According to PBE+D3(BJ), ordered W$_{0.25}$Mo$_{0.75}$SSe (space group No. 8) (+4.5% [001] uniaxial strain, lateral dimensions fixed) has an orientationally averaged effective hole mass (harmonic average) of 0.734 m_0, a strain energy E$_{s}$ of 22.00 meV/atom and an axial stress under uniaxial loading (tensile positive) of 8.019 GPa.
According to r²SCAN+rVV10, AgCuAl (space group No. 12) (biaxial ε$_{∥}$ = +3%, (001) plane) has a density of electronic states g(E) within roughly 0.2 eV on either side of the Fermi level of 0.227 states/eV per atom.